DFT results

MgAuSb (F-43m), (110) surface, 6.8 Å film; r²SCAN; surface energy 0.70 J/m^2
rhombohedral Sc6ReO12 (R-3, #148); HSE12s (remark: doubtful); calculated width of the largest electronic gap close to EF 1.870 eV